Simulation summary

4H-SiC, O_i–P_Si complex, most stable configuration of each charge state
functional: HSE
remark: not checked against measurements
relaxation volume (charge +1, Fermi level at the valence band top): 7.1 Å³
relaxation volume (charge +1, Fermi level at the conduction band bottom): 7.5 Å³
slope of the formation energy with tensile biaxial strain in the (001) plane (charge +1, Fermi level at the valence band top): -19 meV/%
slope of the formation energy with tensile strain under uniaxial stress along [100] (charge +1, Fermi level at the valence band top, minimum over orientations): -30 meV/%
slope of the formation energy with tensile strain under uniaxial stress along [100] (charge +1, Fermi level at the valence band top, maximum over orientations): 24 meV/%